DFT results

formula; space group; case; method; remark; result
GaInSb₂; -; film, in (112̄0) orientation,, about 9 Å thick; DFT (LDA); -; theoretical Eg 0.94 eV
K₂NO₈I; #119; -; DFT (LDA); -; cell volume per atom 15.3 Å3/atom
Hg₂Cd₄SeSTe₄; #5; -; rSCAN; -; me* 0.05 mₑ
PbSiCS; #160; isolated sheet, 2 layers; PET-MAD-S 1.6+D3(BJ) (machine-learned potential); -; cleavage energy 0.29 J m-2
Zn₂CaSb₂ (112̄0); #164; 6.6 Å film; DFT-PBEsol; -; electron affinity 3.65 eV
Mn₂Ta Laves phase (101̄0); -; 4.1 Å film; DFT-PBEsol; doubtful; work function 4.39 eV
In₃Au₃Sb₂; #25; -; DFT-PBE; -; enthalpy of formation -0.06 eV per atom
Ti₂ScN₃; #71; -; BLYP; doubtful: it includes the strain energy of another functional's geometry; enthalpy of formation -2.00 eV per atom
AlN; F-43m; neutral H interstitial, 54-atom cell; DFT-PBE; doubtful; "M_tot per cell 0.002 μB; largest local magnetic moment (spin contribution) 0.000 μB"
Ga₆InAlAs₈; #121; -; PW91; doubtful: it includes the strain energy of another functional's geometry; enthalpy of formation -0.33 eV per atom
BaTeO₃ (001); #11; 20.3 Å film; DFT-r2SCAN; -; specific surface energy 0.21 J m-2
GeSiN₂O (001); #4; 9.6 Å film; WC; -; valence band maximum below the vacuum level 6.36 eV
SnSi₅Ge₆; #6; neutral Si monovacancy (site 5 of 5), 24-atom cell, from the pure elements; LAK; doubtful: it includes the strain energy of another functional's geometry; E_f 2.57 eV
Cr₃Ag₃Se₂STe₃; #8; -; PET-OMat-S (machine-learned potential); -; "modulus of rigidity (Hill average) 20.82 GPa; Young's modulus E in the Hill approximation 55.41 GPa; highest Γ-point phonon frequency of the simulation cell 254.2 1/cm; E_mix (ref. AgCrSeTe and AgCrSTe, both R3m) -2.192 meV per atom"
Al₅GaAs₆; #25; -; PET-MAD-S 1.6 (machine-learned potential); -; enthalpy of formation -0.59 eV per atom
BiSbSeTe₂ (010); #8; 8.5 Å film; DFT (LDA); doubtful: it includes the strain energy of another functional's geometry; specific surface energy 0.50 J m-2